Computed values

MACE-MPA-0 (machine-learned potential) run on half-Heusler NaCdAs finished: longitudinal wave velocity of the polycrystalline aggregate = 3.857 km/s, transverse acoustic velocity vT in polycrystalline form = 2.117 km/s, θD from elastic constants = 242.7 K
r²SCANh run on LiAg4Br5 (I4/m) finished: calculated minimum direct band gap = 3.257 eV
PBEsol run on ordered Sc0.75In0.125Al0.125N (R3m) finished: enthalpy of formation = -1.7 eV atom⁻¹
PBEsol run on CaO2 (Pna21), -3% biaxial strain in the (001) plane finished: ε(0) = 10